DFT results

r2SCAN gives Fe7Sn7F34 [C2/m] (remark: not the ground state) a maximum local spin moment of 4.091 μ_B.
PET-OMAD-S (machine-learned potential) predicts that Hg2GeSe4 [I-42m] has a heat of formation of -0.22 eV per atom.